Calculated properties

When the reaction Si-O + HCl → Si-Cl + H-O of one molecule with one Si-O bond in densified glassy SiO₂ (at a typical Si–O–Si linkage of 139°, breaking bond 1.62 Å, target Si bonded to 4 O, leaving O to 2 Si) is calculated with rev-vdW-DF2 on r2SCAN+rVV10 geometries (remark: the same calculation in r2SCAN+rVV10 missed its lab check on reaction energies; the glass is a bond-switching model; the attacked bond doesn't fully break), the reaction energy relative to the gas-phase molecule and the pristine glass (negative = exothermic) is 1.90 eV.

When a Hf atom (bonded to 4 N, and to 2 O of the surface) of intact adsorbed Hf(NMe2)4 on hydroxylated monoclinic HfO₂(001) surface (7.6 bridging OH/nm²) (adsorbate coverage of 0.95 per nm²) is calculated with HSE06 ΔSCF on r2SCAN+rVV10 geometries (remark: not checked against measurements; at best metastable, as a reacted form is lower; less sure for a transition metal in a compound), the ΔEb(Hf 4f7/2) with respect to Hf with 4 N nearest neighbors in gaseous Hf[N(CH3)2]4 is 0.66 eV.

We ran r2SCAN+rVV10 on r2SCAN geometries on an excess Mo atom in non-crystalline SrTiO₃ (q = +4, midgap Fermi level, mean over the most stable site in each supercell) (remark: not checked against measurements; a learned potential made the glass) and found that its solution energy referenced to bulk Mo is -0.99 eV and its formation energy with μ_Mo set to the energy of an isolated Mo atom is -6.98 eV.

We ran binary-encounter-Bethe (BEB) theory on G0W0 levels//ωB97X-D3(BJ) on gaseous Ru(MeCp) (name: (methylcyclopentadienyl)ruthenium) (remark: not checked against measurements) and found that its electron collisional ionisation rate coefficient in a Maxwellian plasma with kT_e = 2 eV is 3.3e-15 m³/s, its electron collisional ionisation rate coefficient in a Maxwellian plasma with kT_e = 3 eV is 1.4e-14 m³/s, its electron collisional ionisation rate coefficient in a Maxwellian plasma with kT_e = 5 eV is 5.9e-14 m³/s and its electron collisional ionisation rate coefficient in a Maxwellian plasma with kT_e = 10 eV is 2.2e-13 m³/s.

When wurtzite AlN with Li on 12.5% of the cation sites and P on 12.5% of the cation sites (stress-free, one quasi-random Al36Li6P6N48 cell, lowest unconstrained path found for polarization reversal in 48 formula units) is calculated with DFT-PBEsol (remark: not checked against measurements), the polarisation switching barrier is 45.7 meV per formula unit.

We ran r2SCAN with HSE06 band edges on Ir replacing Bi in Aurivillius-phase SrBi$_2$Ta$_2$O$_9$ (space group Cmc2$_1$) (remark: a further charge may be stable) and found that its lower end of the stable charge-state range is -2 e.

We ran r2SCAN + transition-state theory on H_i in a-In₂O₃ (remark: a learned potential made the glass; the activation energy is too high, to judge by measurements) and found that its standard deviation across samples of the Arrhenius activation energy of defect diffusion, charge state +1, 100 to 400 °C is 0.09 eV.

We ran HSE06 on r2SCAN+rVV10 geometries on manganese-doped ZnO, rocksalt phase, doping level 25% of cation sites (σ = 0, single SQS configuration, Zn₃₆Mn₁₂O₄₈) (remark: this method missed its lab check; a structure has almost no gap, so the k-mesh may be too coarse) and found that its computed band gap (counting any defect levels) is 1.02 eV.

We ran RPBE//rev-vdW-DF2 on the reaction Ru(dmbd)(CO)3* + O* → Ru(CH3C(CH2)C(CH2)CH2)(CO)3* + OH* on Ru(10-15) precovered with 5.9 O per nm² (1.69 nm² cell, dmbd: 2,3-dimethylbutadiene) (remark: the search may have missed a lower arrangement of the layer; the clean surface was searched harder than the layer; it binds differently on the clean surface; the clean surface's cell may differ in width) and found that its ΔΔE_TS (covered − clean, each vs. gas phase) is 2.28 eV.

When a W-for-B substitution (WB) in Al₇BN₈ (space group Cm) (ordered phase of the alloy) is calculated with r2SCAN with HSE06 band edges (remark: spin-orbit coupling matters here, and is left out; less sure for a partly filled d or f shell; an unsure finite-size correction; the host's gap may be too narrow), the E(3+/2+) - E_VBM is 1.53 eV and the E_CBM - E(3+/2+) is 3.55 eV.

We ran PBEsol on rescaled r2SCAN geometries on an unsupported (10-11) film with a thickness of 0.45 nm, made of Ti (space group P6₃/mmc) (4 atomic layers, Ti termination top and bottom, bulk-truncated d12 = 0.37 Å) and found that its density of states at the Fermi level is 0.513 states/(eV atom).

When an O atom (bonded to 1 Ga and 2 Zn; 3.49 Å from the defect) at an O vacancy (charge 0; the missing O was bonded to 4 Zn; nearest metals Zn at 1.8 Å, Zn at 1.8 Å, Zn at 1.9 Å, Zn at 3.0 Å and Ga at 3.3 Å) in amorphous Ga-Zn oxide (Ga:Zn = 1:1) is calculated with LAK on r2SCAN geometries (remark: such values missed their lab check; a learned potential made the glass), the NQCC C_Q for ¹⁷O is 3.81 MHz.

When the Pt–Se complex (PtSi–SeSi) in Si (charge +1, spin 1/2, about C1 symmetry, nucleus: Si with 4 Si at 2.35 to 2.36 Å, 5.93 Å from the atom with the most spin) is calculated with DD-PBE0 on HSE06 geometries (remark: sensitive to the k-mesh; the isotropic part lacks core polarization), the ²⁹Si a_iso is -27.8 MHz and the anisotropic HF interaction constant b for ²⁹Si (defined by A∥ = a + 2b) is -4.58 MHz.

We ran binary-encounter-Bethe (BEB) theory on G0W0 levels//ωB97X-D3(BJ) on gaseous CoCl2(OH2) (name: aquadichlorocobalt) (remark: not checked against measurements) and found that its peak total electron-impact ionisation cross-section is 12.4 Å² and its electron energy at the ionization cross section maximum is 83 eV.

We ran DD-RSH-CAM on a Cl-for-S substitution (ClS) in stibnite Sb₂S₃ (substitutional on Wyckoff letter c (multiplicity 4), antimony coordination number 3, mean neighbour distance 2.75 Å) (remark: this method missed its lab check) and found that its most positive stable charge state is 1 e and its lower end of the stable charge-state range is -1 e.

When a Mn-for-Hf substitution (MnHf) in HfZrO₄ (space group Pc) (polar orthorhombic phase, Hf and Zr in alternate (001) planes, charge -2, spin 5/2, about C1 symmetry, nucleus: O with 2 Zr at 1.97 to 2.07 Å and 1 Mn at 2.21 Å, 2.21 Å from the atom with the most spin, mean of 2 alike) is calculated with DD-PBE0 on HSE06 geometries, the ¹⁷O Fermi contact term is -6.97 MHz, the anisotropic ¹⁷O hyperfine coupling constant b (A∥ = a + 2b) is -1.10 MHz and the net spin within the atom's Voronoi cell is 0.042 electrons.

When a Zn atom (bonded to 4 O; 3.67 Å from the defect) at an O vacancy (charge 0; the missing O was bonded to 3 In; nearest metals In at 1.7 Å, In at 1.9 Å, In at 2.0 Å, In at 3.6 Å and Zn at 3.7 Å) in non-crystalline In–Ga–Zn oxide with [In]:[Ga]:[Zn] = 3:1:1 is calculated with DFT (r2SCAN) (remark: not checked against measurements; a learned potential made the glass; with the core hole its sign may differ), the initial-state Zn 1s core-level shift (CLS) from the mean Zn binding energy in the defect-free film is 0.22 eV and the defect-induced initial-state shift in the Zn 1s binding energy of the same atom is 0.07 eV.

When the monoanion [Ta(HPO₄)(H₂PO₄)(OH)₃]⁻ in water solution (octahedral, singlet, ligand bound by 3 phosphoryl O, protonated at phosphoryl O ×3; ligand, in any protonation state: phosphate) is calculated with B3LYP-D4/C-PCM with 12 explicit outer waters, the mean Ta–O_phosphoryl distance is 2.117 Å, the average Ta–OH bond length is 1.922 Å, the hydrogen-bond number NHB (donor: solute, acceptor: outer waters) is 4 and the nHB accepted from outer-shell waters is 9.

We ran DFT (r2SCAN) on a Zn atom (bonded to 4 O; to 5 O without the defect; 2.64 Å from the defect) at interstitial H (charge -1; as H on metal; nearest metals Zn at 1.8 Å, Zn at 1.8 Å, Zn at 2.6 Å, Zn at 2.8 Å and Zn at 2.8 Å) in amorphous Ga-Zn-O with Ga:Zn = 1:5 (remark: such values missed their lab check; a learned potential made the glass; usually not the lowest form at this charge; the sign means little, as η is near 1) and found that its ⁶⁷Zn quadrupolar coupling constant C_Q is 28.2 MHz and its EFG asymmetry parameter η is 0.96.

When the reaction La-O + H2S → La-SH + H-O of one molecule with one La-O bond in amorphous La2Si2O7 (at one 2.64 Å bond picked for a low transition state and for a low product, with the attacked La bonded to 9 O, and the leaving O to 3 La at angles of 95° and 138° to the bond) is calculated with r2SCAN+rVV10 (remark: barely checked against measurements; a learned potential made the glass; other bonds change too; probably about 0.2 eV too low, to judge by coupled cluster on molecules; the search is unsure in glasses with a metal; the attacked bond doesn't fully break), the ETS (vs. free gas + empty glass) is -0.48 eV and the activation energy relative to the molecule's lowest-energy state next to the bond is 0.18 eV.

When an O atom (bonded to 2 In and 2 Zn at 1.96 to 2.23 Å) in amorphous In-Zn-O with In:Zn = 2:1 (quenched structure 4, no defects) is calculated with HSE06 on r2SCAN geometries (remark: such values missed their lab check; a learned potential made the glass), the NQCC C_Q for ¹⁷O is 1.96 MHz.

When an F atom (bonded to Ti) of intact adsorbed TiF4 on adsorbate-free Mo(110) (adsorbate coverage of 0.89 per nm²) is calculated with RPBE ΔSCF on r2SCAN+rVV10 geometries (remark: not checked against measurements), the F 1s BE shift (after adding the work function of the surface without adsorbates, reference: F attached to Ti in TiF₄ vapor) is -4.12 eV.

When Co on Mo's site in 2H-MoSe2 (space group P63/mmc) is calculated with DD-RSH-CAM (remark: less sure for a partly filled d or f shell; this method missed its lab check), the acceptor ionization energy (0/-) is 0.39 eV, the E_CBM - E(0/-) is 1.00 eV, the E(-/2-) - E_VBM is 0.87 eV and the E_CBM - E(-/2-) is 0.52 eV.

We ran r2SCAN+rVV10 on perovskite SrHfO₃ with 1 Sr replaced by Cd in a supercell of 8 formula units (P-4m2, cell relaxed at zero pressure, pseudocubic frame with a ≤ b ≤ c) (remark: not checked against measurements) and found that its cell parameter a is 4.054 Å, its unit-cell dimension b is 4.054 Å, its length of lattice vector c is 4.077 Å, its cell volume divided by the number of formula units is 67.00 Å³ and its average bond angle at the anions bridging octahedra is 156.0 deg.

We ran r2SCAN on HSE06 geometries on the Be–vacancy complex (BeGa–VN) in GaN (spin-1/2 defect with charge +1 in a roughly C_3v configuration) (remark: this charge is never the stable one) and found that its total beryllium spin population is 0.03 electrons, its total gallium spin population is 0.61 electrons and its total nitrogen spin population is 0.36 electrons.

We ran r2SCAN-D4/SMD//B3LYP-D4 with no outer waters and a literature proton hydration energy on the aqueous half-reaction [Ru(NH3)3(H2O)4]⁴⁺ + e⁻ ⇌ [Ru(NH3)3(H2O)3]³⁺ + H2O (remark: the same calculation in ωB97M-V/SMD missed its lab check; the method's mean absolute error on like measurements is 0.26 V) and found that its standard electrode potential vs SHE is 2.64 V.

When a Mn-for-Zr substitution (MnZr) in m-ZrO₂ (charge +2, spin 1/2, about C1 symmetry, nucleus: O with 1 Mn at 1.84 Å and 2 Zr at 2.11 to 2.19 Å, 1.84 Å from the atom with the most spin) is calculated with hybrid DFT (HSE06) (remark: the ground state is unsure; may be spin-contaminated), the atomic p spin population ρp (PAW sphere) is -0.003 electrons.

When interstitial Ni in Ge4SeS3 (space group P-1) (an ordered alloy, in the growth that favours it most, with chemical potentials relative to the elements of -0.74 eV for Ni) is calculated with r2SCAN+rVV10 with HSE06 band edges (remark: a lower state may be missing; not converged with the cell's size; not checked against measurements), the defect formation energy ΔHD,q (q = +3, EF = EV) is 0.77 eV.

We ran r2SCAN+rVV10 on NH₂ adsorbate on the W-terminated face of bare WC(0001) (coverage 1.14 per nm², reacted: split into NH (on W) and H (on W), 1 N-H bond opened) (remark: this method missed its lab check; other products may be lower) and found that its reaction energy for chemisorption from the gas, with reaction at the surface (negative = exothermic) is -5.60 eV.

When Pt(acac)2 + CH₃ → Pt(CH₃C(O)CHC(CH₂)O)(acac) + CH₄ in the gas phase (acac: acetylacetonate) is calculated with PBE0-D3(BJ)//ωB97X-D3(BJ) (remark: the same calculation in ωB97M-V missed its lab check on activation energies), the doublet TS enthalpy relative to isolated reactants (T = 298 K) is 22.9 kJ/mol.

We ran rev-vdW-DF2 on CH₃C(CH₂)CH₃ on the Si-terminated tetragonal WSi₂(112) surface at an initial N coverage of 7.2 atoms/nm² (A = 1.24 nm²) (remark: this method missed its lab check on clean surfaces; the surface itself rearranges) and found that its adsorption energy E_ads (negative = bound) is -1.20 eV and its change in E_ads with respect to the pristine surface (positive = less strongly bound) is 0.06 eV.

We ran PBEsol on HSE06 geometries on the B–N complex (BN–NB) in hexagonal BN (at the measured lattice, charge -1, spin 1/2, about C1 symmetry, nucleus: B with 3 N at 1.41 to 1.43 Å, 2.37 Å from the atom with the most spin) (remark: this charge is never the stable one) and found that its isotropic ¹¹B hyperfine coupling constant is 1.70 MHz, its ¹¹B anisotropic hyperfine constant b (A∥ = a + 2b) is 2.04 MHz, its nuclear quadrupole coupling constant of ¹¹B is 3.46 MHz and its net spin within the atom's Voronoi cell is 0.033 electrons.